Compound  Case  Functional  Remark  Cu 2p3/2 BE (vs. E_F, one-point calibration to experiment) [eV]  E_B(Cu 2p3/2) − E_B(substrate Cu 2p3/2) [eV]
bare Cu(110)  surface Cu atom (bonded to 7 Cu, and to Al of the adsorbate; level with the adsorbate-free surface's top heavy atom; one of 2 alike) beside the adsorbed product of the step AlMe3 → AlMe2* + Me*, coverage 0.93 per nm²  PBEsol ΔSCF on r2SCAN+rVV10 geometries  its lab check passed, but had no case like this; the product may have lower forms  932.61  -0.21